Formula, Symmetry, System, Method, Remark, Isotropic component of the ⁹¹Zr hyperfine tensor [MHz]
HfZrO4, Pc, "Al on Zr's site next to Ti on Hf's site, polar orthorhombic phase, Hf and Zr in alternate (001) planes, charge 0, spin 1/2, about C1 symmetry, nucleus: Zr with 7 O at 2.03 to 2.30 Å, 3.69 Å from the atom with the most spin", DD-PBE0 on HSE06 geometries, "a lower, rearranged state exists; the isotropic part is numerically unsure by about 3 MHz; the isotropic part lacks core polarization", 2.14
m-ZrO2, -, "Li at the Zr position (Li_Zr), charge -2, spin 1/2, about C1 symmetry, nucleus: Zr with 7 O at 2.03 to 2.25 Å, 2.17 Å from the atom with the most spin", r2SCAN on HSE06 geometries, this charge is never the stable one; the isotropic part is numerically unsure by about 3 MHz; the isotropic part lacks core polarization; in a test radical the isotropic part was over 25% off the all-electron value, 12.3